* monoclinic P21/c HfO2 doped with 6.25% Si on the cation sites, clamped to the polar phase's (111) plane at +3% biaxial strain, in its own lowest orientation, one quasi-random Hf30Si2O64 cell: r²SCAN+rVV10 mean Z* of Si 4.23 e, mean Z* of Hf 5.13 e, mean Z* of O -2.54 e
* polar orthorhombic Hf0.5Zr0.5O2 (space group 29) with a cation-site Si fraction of 6.25%, stress-free, one quasi-random Hf15Zr15Si2O64 cell: r²SCAN+rVV10 mean Z* of Si 4.16 e, mean Z* of Hf 5.23 e, mean Z* of Zr 5.28 e, mean Z* of O -2.59 e
* Si-substituted ZrO2 with the tetragonal P42/nmc structure and an Si cation fraction of 6.25%, clamped to the polar phase's (001) plane at +1% biaxial strain, in its own lowest orientation, one quasi-random Zr30Si2O64 cell: r²SCAN+rVV10 (remark: the tetragonal cell is distorted, and is tetragonal only on average) mean Z* of Si 3.93 e, mean Z* of Zr 5.33 e, mean Z* of O -2.62 e
* tetragonal (P42/nmc) Hf0.5Zr0.5O2 with Si on 6.25% of the cation sites, clamped to the polar phase's (001) plane at -1% biaxial strain, in its own lowest orientation, one quasi-random Hf15Zr15Si2O64 cell: r²SCAN+rVV10 (remark: the tetragonal cell is distorted, and is tetragonal only on average) mean Z* of Si 3.92 e, mean Z* of Hf 5.23 e, mean Z* of Zr 5.32 e, mean Z* of O -2.60 e
* orthorhombic Pca2_1 HfO2 doped with Si on 3.12% of the cation sites, with uncompensated vacancies on 1.56% of the O sites, stress-free, one quasi-random Hf31SiO63 cell: r²SCAN+rVV10 mean Z* of Si 4.30 e, mean Z* of Hf 5.14 e, mean Z* of O -2.60 e
* Si-substituted HfO2 with the tetragonal P42/nmc structure and an Si cation fraction of 9.38%, stress-free, one quasi-random Hf29Si3O64 cell: r²SCAN+rVV10 (remark: the tetragonal cell is distorted, and is tetragonal only on average) mean Z* of Si 3.90 e, mean Z* of Hf 5.20 e, mean Z* of O -2.54 e